Task: estimate the ωB97M-V//ωB97X-D3(BJ) result for gaseous Ti(NMe2)4 (name: tetrakis(dimethylamido)titanium (TDMAT)).
Answer: Ti-centred 3d character of the orbital holding the additional electron in the structurally relaxed anion 93 % and root-mean-square (RMS) radius of the orbital occupied by the extra electron in the geometry-optimized anion 1.1 Å

Task: estimate the ωB97M-V//ωB97X-D3(BJ) result for gaseous TiCpCl (name: chloro(cyclopentadienyl)titanium) (remark: a ground state's spin is unsure).
Answer: Ti-centred 3d character of the orbital holding the additional electron in the structurally relaxed anion 89 %, C-centred 2p character of the orbital holding the additional electron in the structurally relaxed anion 10 % and root-mean-square (RMS) radius of the orbital occupied by the extra electron in the geometry-optimized anion 1.4 Å

Q: What does ωB97M-V//ωB97X-D3(BJ) give for gaseous TiMe4 (name: tetramethyltitanium)?
A: The Ti-centred 3d character of the orbital holding the additional electron in the structurally relaxed anion is 90 %, the H-centred 1s character of the orbital holding the additional electron in the structurally relaxed anion is 5 % and the root-mean-square (RMS) radius of the orbital occupied by the extra electron in the geometry-optimized anion is 1.1 Å.

Task: estimate the ωB97M-V//ωB97X-D3(BJ) result for gaseous Ti(NEtMe)3 (name: tris(ethylmethylamido)titanium).
Answer: Ti-centred 3d character of the orbital holding the additional electron in the structurally relaxed anion 88 %, Ti-centred 4s character of the orbital holding the additional electron in the structurally relaxed anion 4 % and root-mean-square (RMS) radius of the orbital occupied by the extra electron in the geometry-optimized anion 1.3 Å

Q: What does ωB97M-V//ωB97X-D3(BJ) give for gaseous TiCl3(OSiMe3) (name: trichloro(trimethylsiloxo)titanium)?
A: The Ti-centred 3d character of the orbital holding the additional electron in the structurally relaxed anion is 73 %, the Cl-centred 3p character of the orbital holding the additional electron in the structurally relaxed anion is 16 %, the share of the attached electron's orbital in the relaxed anion not accounted for by the isolated atoms' occupied shells is 9 % and the root-mean-square (RMS) radius of the orbital occupied by the extra electron in the geometry-optimized anion is 1.3 Å.

Task: estimate the ωB97M-V//ωB97X-D3(BJ) result for gaseous TiI2 (name: titanium diiodide) (remark: a ground state's spin is unsure).
Answer: Ti-centred 3d character of the orbital holding the additional electron in the structurally relaxed anion 93 % and root-mean-square (RMS) radius of the orbital occupied by the extra electron in the geometry-optimized anion 1.2 Å

Q: What does ωB97M-V//ωB97X-D3(BJ) give for gaseous TiF2Cl2 (name: dichlorodifluorotitanium)?
A: The Ti-centred 3d character of the orbital holding the additional electron in the structurally relaxed anion is 72 %, the Cl-centred 3p character of the orbital holding the additional electron in the structurally relaxed anion is 14 %, the F-centred 2p character of the orbital holding the additional electron in the structurally relaxed anion is 4 %, the share of the attached electron's orbital in the relaxed anion not accounted for by the isolated atoms' occupied shells is 10 % and the root-mean-square (RMS) radius of the orbital occupied by the extra electron in the geometry-optimized anion is 1.3 Å.

Q: What does ωB97M-V//ωB97X-D3(BJ) give for gaseous TiHCl2 (name: dichlorohydridotitanium)?
A: The Ti-centred 3d character of the orbital holding the additional electron in the structurally relaxed anion is 92 %, the share of the attached electron's orbital in the relaxed anion not accounted for by the isolated atoms' occupied shells is 5 % and the root-mean-square (RMS) radius of the orbital occupied by the extra electron in the geometry-optimized anion is 1.1 Å.

Task: estimate the ωB97M-V//ωB97X-D3(BJ) result for gaseous TiF3Cl (name: chlorotrifluorotitanium).
Answer: Ti-centred 3d character of the orbital holding the additional electron in the structurally relaxed anion 73 %, F-centred 2p character of the orbital holding the additional electron in the structurally relaxed anion 10 %, Cl-centred 3p character of the orbital holding the additional electron in the structurally relaxed anion 6 %, share of the attached electron's orbital in the relaxed anion not accounted for by the isolated atoms' occupied shells 10 % and root-mean-square (RMS) radius of the orbital occupied by the extra electron in the geometry-optimized anion 1.1 Å

Q: What does ωB97M-V//ωB97X-D3(BJ) give for gaseous TiF4(thf) (name: tetrafluoro(tetrahydrofuran)titanium)?
A: The Ti-centred 3d character of the orbital holding the additional electron in the structurally relaxed anion is 75 %, the F-centred 2p character of the orbital holding the additional electron in the structurally relaxed anion is 13 %, the share of the attached electron's orbital in the relaxed anion not accounted for by the isolated atoms' occupied shells is 11 % and the root-mean-square (RMS) radius of the orbital occupied by the extra electron in the geometry-optimized anion is 1.1 Å.

Q: What does ωB97M-V//ωB97X-D3(BJ) give for gaseous TiEtCl3 (name: trichloro(ethyl)titanium)?
A: The Ti-centred 3d character of the orbital holding the additional electron in the structurally relaxed anion is 79 %, the Cl-centred 3p character of the orbital holding the additional electron in the structurally relaxed anion is 12 %, the share of the attached electron's orbital in the relaxed anion not accounted for by the isolated atoms' occupied shells is 7 % and the root-mean-square (RMS) radius of the orbital occupied by the extra electron in the geometry-optimized anion is 1.2 Å.

Q: What does ωB97M-V//ωB97X-D3(BJ) give for gaseous TiCpBr (name: bromo(cyclopentadienyl)titanium) (remark: a ground state's spin is unsure)?
A: The Ti-centred 3d character of the orbital holding the additional electron in the structurally relaxed anion is 89 %, the C-centred 2p character of the orbital holding the additional electron in the structurally relaxed anion is 10 % and the root-mean-square (RMS) radius of the orbital occupied by the extra electron in the geometry-optimized anion is 1.4 Å.

Task: estimate the ωB97M-V//ωB97X-D3(BJ) result for gaseous TiF4(NMe3) (name: tetrafluoro(trimethylamine)titanium).
Answer: Ti-centred 3d character of the orbital holding the additional electron in the structurally relaxed anion 76 %, F-centred 2p character of the orbital holding the additional electron in the structurally relaxed anion 14 %, share of the attached electron's orbital in the relaxed anion not accounted for by the isolated atoms' occupied shells 10 % and root-mean-square (RMS) radius of the orbital occupied by the extra electron in the geometry-optimized anion 1.1 Å

Task: estimate the ωB97M-V//ωB97X-D3(BJ) result for gaseous TiCl3(NSi2H6) (name: trichloro(disilylamido)titanium).
Answer: Ti-centred 3d character of the orbital holding the additional electron in the structurally relaxed anion 78 %, Cl-centred 3p character of the orbital holding the additional electron in the structurally relaxed anion 13 %, share of the attached electron's orbital in the relaxed anion not accounted for by the isolated atoms' occupied shells 7 % and root-mean-square (RMS) radius of the orbital occupied by the extra electron in the geometry-optimized anion 1.3 Å

Q: What does ωB97M-V//ωB97X-D3(BJ) give for gaseous TiF(OH)3 (name: fluorotrihydroxotitanium)?
A: The Ti-centred 3d character of the orbital holding the additional electron in the structurally relaxed anion is 77 %, the O-centred 2p character of the orbital holding the additional electron in the structurally relaxed anion is 6 %, the share of the attached electron's orbital in the relaxed anion not accounted for by the isolated atoms' occupied shells is 10 % and the root-mean-square (RMS) radius of the orbital occupied by the extra electron in the geometry-optimized anion is 1.1 Å.

Task: estimate the ωB97M-V//ωB97X-D3(BJ) result for gaseous TiCl(OH)3 (name: chlorotrihydroxotitanium).
Answer: Ti-centred 3d character of the orbital holding the additional electron in the structurally relaxed anion 78 %, Cl-centred 3p character of the orbital holding the additional electron in the structurally relaxed anion 5 %, share of the attached electron's orbital in the relaxed anion not accounted for by the isolated atoms' occupied shells 9 % and root-mean-square (RMS) radius of the orbital occupied by the extra electron in the geometry-optimized anion 1.2 Å